First-principles data

Compound & Symmetry & Method & net spin moment [μB/atom] \\
\hline
antiperovskite Sr$_{3}$GeO & Pnma & DFT-r2SCAN & 0.00 \\
monoclinic Bi$_{3}$ThO$_{4}$F$_{5}$ & P2$_{1}$/m & DFT-r2SCAN & 0.00 \\